Formula  Symmetry  System  Theory  Remark  N(E) within ~0.4 eV of EF [states/eV per atom]
CuZnSTe  R3m, #160  -  WC  -  0.385
SnSi7  P3m1  neutral Sn vacancy, 32-atom cell  DFT-PBE  -  0.205
TaWC2  P-6m2  neutral Ta-on-W antisite, 32-atom cell  DFT-PBE  doubtful  0.397
ThCr2Si2-type YIr2Si2  -  neutral Y monovacancy (V_Y), 25-atom simulation cell  DFT (LDA)  -  0.339